Calculated properties

With r2SCAN+rVV10, we obtain for trigonal zinc beryllium telluride (ZnBe3Te4) in P3m1, #156 a formation energy per atom of -0.45 eV per atom.

Calculations on rock salt lanthanum monosulfide with r2SCAN, with faces that PET-OMat relaxed and DFT didn't yield a formation energy of a 5 nm nanoparticle (slabs relaxed with an MLIP only) of -2.312 eV per atom.

Calculations on the (100) face of tetragonal calcium rhodium silicide (CaRhSi3) in I4mm, #107 with DFT-r2SCAN yield a work function of 3.97 eV.

Calculations on tetragonal barium copper molybdenum oxide (Ba2CuMoO6) in I4/mmm, #139 with r2SCAN+U yield a mass density of 6.57 g cm⁻³ and an energy relative to competing phases of 17 meV/atom.